First-principles data

## amorphous HfO2 with 6.7 F per nm², F atom (bonded to B, and to Hf of the surface; one of 2 alike) of intact adsorbed BF3, coverage 0.84 per nm²
PBEsol ΔSCF on r2SCAN+rVV10 geometries results
remark: its lab check passed, but had no case like this; one small patch, and a learned potential made the glass; the surface is metastable, as it has a lower form
F 1s core-level binding energy (CLBE, from the surface's pre-adsorption vacuum level, aligned to one measured peak): 691.88 eV

## atomistic model 2 of GeO₂ on the (001) surface of germanium, added F atom (bonded to 1 Ge at 1.73 Å; 2.5 Å into the amorphous GeO2 from the interface) at a Ge dangling bond (backed by two O and one Ge) with added F (charge 0; 1.7 Å into the amorphous GeO2 from the interface) in a stack
HSE06 ΔSCF results
remark: atoms' shifts narrowly missed their lab check; one small model of the interface
F 1s peak position in binding energy (zero at the Ge VBM, one-point experimental calibration): 684.21 eV

## bare (-111) surface of monoclinic ZrO₂, F atom (bonded to W; F-W 1.83 Å; one of 2 alike) of intact adsorbed WF6, adsorbed at a surface density of 0.75 × 10¹⁴ per cm²
r2SCAN ΔSCF on r2SCAN+rVV10 geometries results
remark: its lab check passed, but had no case like this; at best metastable, as a reacted form is lower; less sure, as electrons probably drifted into a level that the hole pulls down
F 1s core-level binding energy (CLBE, from the surface's pre-adsorption vacuum level, aligned to one measured peak): 691.10 eV

## fluorinated wurtzite ZnO(10-10), with 11.9 F per nm², surface F atom (bonded to 2 Zn, and to In of the adsorbate; 0.1 Å below the adsorbate-free surface's top heavy atom) beside reacted InMe3 (split into C2H6In (on F and O) and CH3 (on Zn)), coverage 0.75 per nm²
HSE06 ΔSCF on r2SCAN+rVV10 geometries results
remark: its lab check passed, but had no case like this; the surface is metastable, as it has a lower form; other products may be lower
F 1s core-level binding energy (CLBE, from the surface's pre-adsorption vacuum level, aligned to one measured peak): 691.16 eV